Computed values

We ran r²SCAN on Ta2Mo3 (space group R-3m, rhombohedral) and found that its reflectivity (450 nm) is 57 %, its reflectivity (550 nm) is 56 %, its reflectivity (633 nm) is 57 % and its reflectivity (650 nm) is 57 %.
When Ti2Pd9Bi (space group P4/mmm, tetragonal) is calculated with r²SCAN, the density of states at the Fermi level with spin-orbit coupling is 0.37 per eV per atom.
We ran r²SCAN on La4ScMg (space group P4/mmm, tetragonal) and found that its CIELAB lightness is 85, its CIE a* is 0.00, its CIELAB b* is -1 and its C* is 1.
We ran r2SCAN+rVV10 on CaAg2SnSe4 (space group I222, orthorhombic) and found that its conduction-band density-of-states effective mass is 0.32 m0, its conduction-band effective DOS at 300 K is 4.5e+18 cm^-3, its splitting between the lowest and second-lowest conduction bands is 1.04 eV, its hole effective mass is 0.36 m0, its m*_DOS,h is 0.45 m0 and its hole effective density of states (Nv) at 300 K is 7.5e+18 cm^-3.
When BaCa3Se4 (space group P4/mmm) is calculated with r2SCAN+rVV10, the me* is 0.43 m0.
When Cs2RbCrO4 (space group C2, monoclinic) is calculated with r2SCAN+U, the absolute difference between majority- and minority-spin VBM energies is 2.47 eV and the energy separation between the spin-up and spin-down conduction band minima is 0.83 eV.
We ran r2SCAN shifted to the HSE06 gap on dilithium peroxide (space group C2/m, monoclinic) and found that its index of refraction along b at a wavelength of 589 nm is 1.50, its principal refractive index at 589 nm (25° from a) is 1.52 and its 589 nm refractive index for polarization 47° off the c-axis is 1.83.
When MgGaCrO4 (space group P4122, tetragonal) is calculated with r2SCAN+U, the largest local spin moment inside an integration sphere is 2.42 μ_B and the total energy of the lowest non-AM ordering minus that of the lowest AM ordering is -1.3 meV per magnetic atom.
When Rb2MnF5 (space group P4/mmm, tetragonal) is calculated with r2SCAN+U, the conduction-band density-of-states effective mass is 23 m0, the conduction-band effective DOS at 300 K is 2.8e+21 cm^-3, the separation between the lowest conduction band and the next one of the same spin is 1.89 eV, the hole effective mass is 3.0 m0, the m*_DOS,h is 12 m0 and the hole effective density of states (Nv) at 300 K is 1.1e+21 cm^-3.
We ran r²SCAN on Pd8Pt2Bi (space group C2/m, monoclinic) and found that its absorptive part of the interband relative permittivity at 0.5 eV is 156, its absorptive part of the interband relative permittivity at 0.75 eV is 92, its absorptive part of the interband relative permittivity at 1 eV is 58, its absorptive part of the interband relative permittivity at 1.25 eV is 42, its absorptive part of the interband relative permittivity at 1.5 eV is 31 and its absorptive part of the interband relative permittivity at 2 eV is 20.
When Cu2MnAlSe4 (space group I-42m, tetragonal) is calculated with r²SCAN, the Cu 3d orbital occupancy per atom is 9.7, the centre of gravity of the occupied Cu 3d states with respect to the Fermi energy is -1.99 eV, the Mn 3d orbital occupancy per atom is 5.3, the centre of gravity of the occupied Mn 3d states with respect to the Fermi energy is -3.09 eV, the Al 3p orbital occupancy per atom is 1.7 and the Se 4p orbital occupancy per atom is 4.8.
When Ba3Pt2Sb3 (space group Cmcm) is calculated with r2SCAN+rVV10, the elastic stiffness constant C44 is 29.9 GPa, the elastic stiffness constant C55 is 32.4 GPa and the elastic stiffness constant C66 is 16.8 GPa.
When YAlIrO6 (space group P-31c, trigonal) is calculated with r²SCAN, the Curie–Weiss temperature is -337 K.
We ran r²SCAN on BaZn2AlGe (space group Imm2, orthorhombic) and found that its distance between nearest zinc atoms is 2.58 Å, its Zn–Al nearest-neighbor distance is 2.64 Å, its Al–Ge nearest-neighbor distance is 2.66 Å and its Ba–Ge nearest-neighbor distance is 3.37 Å.
When Y4NpN5 (space group I4/m, tetragonal) is calculated with r²SCAN, the E_form is -1.9 eV/atom.
When Sc2MgPt4In (space group P4/mmm, tetragonal) is calculated with r²SCAN, the unscreened plasma energy of the conduction electrons is 6.30 eV, the smallest eigenvalue of the unscreened plasma frequency tensor is 5.73 eV, the lowest volume plasmon energy Ep is 11.93 eV, the Q_LSP (−ε′/ε″) at 633 nm is 1.5, the solar-weighted absorptance of an optically thick sample is 30 % and the daylight transmission at 10 nm thickness is 53 %.